Simulation summary

r²SCAN+rVV10 run on β-Si3N4 (0001) with surface densities of 6.0 nm⁻² for NH2 and 6.0 nm⁻² for NH, surface N atom (bonded to 2 Si, and to Zr of the adsorbate; 1.4 Å below the adsorbate-free surface's top heavy atom) beside the adsorbed product of the step N-H* + ZrCl4 → N-ZrCl3* + HCl, surface concentration Γ = 0.67 nm⁻² (remark: the product may have lower forms) finished: N-Si bond distance = 1.71 Å, interatomic distance of the N-Zr bond (substrate to adsorbate) = 2.11 Å